Simulation summary

CrMoCN(11$\bar{2}$0) (P3m1), 5.6-Å-thick slab
functional: PBEsol
surface energy: 3.1 J/m2

Pd8AgZn2 (Immm), (010) surface, 10.3 Å film
functional: optB88-vdW
remark: doubtful: it includes the strain energy of another functional's geometry
surface energy: 1.6 J/m2

AgZn$_4$(110) (C2/m), 10.5-Å-thick slab
functional: HSE06
remark: doubtful: it includes the strain energy of another functional's geometry
surface energy: 0.7 J/m2

BaAu$_2$(110) (I4$_1$/amd), 6.3-Å-thick slab
functional: HSE06
remark: doubtful: it includes the strain energy of another functional's geometry
surface energy: 0.4 J/m2